| compound | theory | remark | result |
|---|---|---|---|
| the gas-phase ligand exchange ReF6 + SiH2Cl2 → ReClF5 + SiH2ClF | PBE0-D3(BJ)//ωB97X-D3(BJ) | not checked against measurements; strong spin-orbit coupling is left out | activation enthalpy at 298 K (from separated reactants, doublet path) 105.6 kJ/mol |
| gas-phase oxidative addition of HBr to RhCl(CO)2 to form RhHBrCl(CO)2 | ωB97M-V//ωB97X-D3(BJ) | this method missed its lab check on activation energies | activation enthalpy at 298 K (from separated reactants, singlet path) -31.4 kJ/mol |
| gas-phase reaction SiCl4 + CH3CH2OH → SiCl3OCH2CH3 + HCl | PBE0-D3(BJ)//ωB97X-D3(BJ) | the same calculation in ωB97M-V missed its lab check on activation energies; part of the path wasn't followed, so the barrier may be higher | activation enthalpy at 298 K (from separated reactants, singlet path) 54.3 kJ/mol |
| the gas-phase ligand exchange SiHF3 + SiH4 → SiH2F2 + SiH3F | PBE0-D3(BJ)//ωB97X-D3(BJ) | not checked against measurements | activation enthalpy at 298 K (from separated reactants, singlet path) 167.0 kJ/mol |
| the gas-phase protolysis SiBr3Cl + HCl → SiBr2Cl2 + HBr | PBE0-D3(BJ)//ωB97X-D3(BJ) | the same calculation in ωB97M-V missed its lab check on activation energies | activation enthalpy at 298 K (from separated reactants, singlet path) 145.3 kJ/mol |
| homogeneous gas reaction in which RhHCl2 and SiH4 swap ligands to yield RhH2Cl and SiH3Cl | PBE0-D3(BJ)//ωB97X-D3(BJ) | not checked against measurements | activation enthalpy at 298 K (from separated reactants, triplet path) 50.4 kJ/mol |
| gas-phase reaction SiHCl(CH3)2 + HCl → SiHCl2CH3 + CH4 | PW6B95-D3(BJ)//ωB97X-D3(BJ) | the same calculation in ωB97M-V missed its lab check on activation energies | activation enthalpy at 298 K (from separated reactants, singlet path) 145.5 kJ/mol |
| gas-phase protolysis TaHCp2Cl2 + HCl → TaCp2Cl3 + H2 | PW6B95-D3(BJ)//ωB97X-D3(BJ) | the same calculation in ωB97M-V missed its lab check on activation energies | activation enthalpy at 298 K (from separated reactants, singlet path) 73.7 kJ/mol |